compound, symmetry, theory, remark, ΔH_mix relative to ZrRuSi (P-62m) and ZrWSi (P-62m) [meV per atom]
Zr3RuW2Si3, Amm2, MACE-MPA-0 (machine-learned potential), doubtful: the cell and its end members may not have kept one structure, -1.712